Calculated properties

According to MS-PBEl, the neutral point defect v_Ti in Al2Ti in No. 194 (36-atom supercell, Ti-rich conditions) (remark: doubtful: it includes the strain energy of another functional's geometry) has a formation energy of 3.0 eV.
According to r2SCAN+SOC, the neutral point defect N_i in Ca2Ge3Pd4Sc in No. 115 (vs. pure elements, 30 atoms/cell) (remark: doubtful: it includes the strain energy of another functional's geometry) has a formation energy of -0.1 eV.
At the r2SCAN+SOC level, a neutral Ir vacancy (6-fold site) in Y3Ir7B2 in C2/m (36-atom cell, from the pure elements) (remark: doubtful: it includes the strain energy of another functional's geometry) shows a formation energy of 2.6 eV.
According to PBEsol, the neutral point defect B_i in FePd12Ti3 in No. 187 (vs. pure elements, 48 atoms/cell) has a formation energy of 0.2 eV.
At the r2SCAN+SOC level, a neutral Te vacancy (5-fold site) in Sc4AsTe4 in C2/m (27-atom cell, from the pure elements) (remark: doubtful: it includes the strain energy of another functional's geometry) shows a formation energy of 3.7 eV.
According to SevenNet-0 (machine-learned potential), the neutral point defect v_N (next to 2 Al and 3 Mg) in AlInMg3N4 in No. 9 (vs. pure elements, 36 atoms/cell) has a formation energy of 2.9 eV.
At the PBEsol level, the neutral point defect v_La in Al3La2Pt in No. 166 (vs. pure elements, 24 atoms/cell) shows a formation energy of 2.5 eV.
At the LDA level, a neutral B interstitial in B3Si in Imma (32-atom cell, B-rich) (remark: doubtful: it includes the strain energy of another functional's geometry) shows a formation energy of 3.3 eV.
At the r2SCAN+SOC level, the neutral point defect Pt_Hf in HfMg2Pt3 in No. 164 (vs. pure elements, 36 atoms/cell) (remark: doubtful: it includes the strain energy of another functional's geometry) shows a formation energy of 2.1 eV.
At the MACE-MPA-0 (machine-learned potential) level, a neutral Nb vacancy in TiNb2Al9 in Fmmm (36-atom cell, from the pure elements) shows a formation energy of 2.7 eV.
At the SevenNet-0 (machine-learned potential) level, a neutral V vacancy in Ta2V3Ni in R-3m (24-atom cell, from the pure elements) shows a formation energy of 1.9 eV.
At the SevenNet-l3i5 (machine-learned potential) level, the neutral point defect v_O (site 3 of 4) in Gd2O7Si2 in No. 14 (vs. pure elements, 44 atoms/cell) shows a formation energy of 5.8 eV.
At the PBEsol level, the neutral point defect v_Sc in rocksalt NSc (32-atom supercell, Sc-rich conditions) (remark: doubtful: a missing or small moment may come from starting with too little spin, or none) shows a formation energy of 9.7 eV.
According to r2SCAN, the neutral point defect Ga_i in AuGa2Se4 in No. 111 (vs. pure elements, 28 atoms/cell) has a formation energy of -1.9 eV.
According to r2SCAN+SOC, a neutral Y vacancy (next to 4 Cu and 4 Pd) in Y3PdCu2 in P4/mmm (24-atom cell, from the pure elements) (remark: doubtful: it includes the strain energy of another functional's geometry) has a formation energy of 2.2 eV.
According to SevenNet-l3i5 (machine-learned potential), the neutral point defect v_Ba in Ba2CaO6Ta in No. 12 (vs. pure elements, 30 atoms/cell) has a formation energy of 8.0 eV.
According to PET-OMat-S (machine-learned potential), a neutral Ti-on-Al antisite in Ti2TaRu4Al in R3m (32-atom cell, from the pure elements) has a formation energy of 0.7 eV.
At the r2SCAN level, a neutral Rh-on-Mn antisite in TiMnRh2 in P4/mmm (32-atom cell, from the pure elements) shows a formation energy of 1.7 eV.
At the MS1 level, the neutral point defect H_i in BaGa2Ir in No. 194 (vs. pure elements, 32 atoms/cell) (remark: doubtful: it includes the strain energy of another functional's geometry) shows a formation energy of -0.5 eV.
According to PBEsol, the neutral point defect Sc_i in Al3GaSc12 in No. 123 (vs. pure elements, 32 atoms/cell) has a formation energy of 3.3 eV.
According to r2SCAN+rVV10, a neutral Pt interstitial in La2Pt3NiAl4 in P-4m2 (30-atom cell, from the pure elements) has a formation energy of -0.9 eV.
According to MACE-MPA-0 (machine-learned potential), the neutral point defect Ni_In (next to 6 In, 2 Ni and 6 Rh) in In6NiRh5 in No. 10 (vs. pure elements, 24 atoms/cell) (remark: doubtful) has a formation energy of 1.3 eV.
At the LDA level, the neutral point defect Cu_i in BaCu2O3 in No. 65 (vs. pure elements, 36 atoms/cell) (remark: doubtful: it includes the strain energy of another functional's geometry) shows a formation energy of 0.4 eV.
At the PBEsol level, a neutral In-on-Al antisite in In3AlN4 in Pmn21 (32-atom cell, from the pure elements) shows a formation energy of 2.5 eV.
At the r2SCAN+SOC level, the neutral point defect v_Pt in PtRh in No. 129 (32-atom supercell, Rh-rich conditions) (remark: doubtful: it includes the strain energy of another functional's geometry) shows a formation energy of 1.1 eV.
At the r2SCAN level, the neutral point defect v_Rh in delafossite O2PdRh (vs. pure elements, 28 atoms/cell) shows a formation energy of 2.3 eV.
According to HSE06, a neutral Pd-on-Pt antisite in TaRuPtPd in Pmmm (32-atom cell, from the pure elements) (remark: doubtful: it includes the strain energy of another functional's geometry) has a formation energy of 0.6 eV.
According to SCAN, a neutral In interstitial in In5GaAs3Sb3 in P3m1 (36-atom cell, from the pure elements) (remark: doubtful: it includes the strain energy of another functional's geometry) has a formation energy of 1.8 eV.
At the r2SCAN level, a neutral Nb-on-Fe antisite in NbFe2Pd in P4/mmm (32-atom cell, from the pure elements) shows a formation energy of 0.4 eV.
According to LDA, the neutral point defect v_S (site 1 of 3) in Pt2S3Se3Ti in No. 8 (vs. pure elements, 27 atoms/cell) (remark: doubtful: it includes the strain energy of another functional's geometry) has a formation energy of 1.8 eV.
According to HSE06, the neutral point defect Au_In in Au2InZn2 in No. 127 (vs. pure elements, 30 atoms/cell) (remark: doubtful: it includes the strain energy of another functional's geometry) has a formation energy of -0.1 eV.
At the LDA level, the neutral point defect Sn_Te (site 4 of 5) in Se5SnTe5Zr4 in No. 156 (vs. pure elements, 45 atoms/cell) (remark: doubtful: it includes the strain energy of another functional's geometry) shows a formation energy of 2.3 eV.